DFT results

Within rVV10, C16H4Cl4N4 in P-1 (at 1 GPa) is found to have an electron effective mass m* of 2.19 mₑ. ScAg2O4 in I41/a (+1.5% uniaxial strain along [001]) was studied in v2-sregTM (remark: doubtful: the average over energy may be far from the value at the Fermi level itself, and can even change the other way), where its density of states within about 0.4 eV of the Fermi energy equals 0.516 states/eV per atom. Sc3Ag3VTe8 in R-3m (at 6 GPa) was studied in DFT-HSE06, where its magnetization M equals 0.12 μB/atom. Within DFT-r2SCAN, SnGe5Pb2 in Pmm2 (-2.25% uniaxial strain along [001], other dimensions held) is found to have a density of states within about 0.2 eV of the Fermi energy of 0.106 states/eV per atom, an E(ε) − E(0) of 3.928 meV per atom and a uniaxial tensile stress (negative in compression) of -1.834 GPa.